DFT results

compound & symmetry & method & density of states at the Fermi level [per eV per atom] \\
\hline
Ca8NiAu2 & C2/m & r2SCAN & 0.65 \\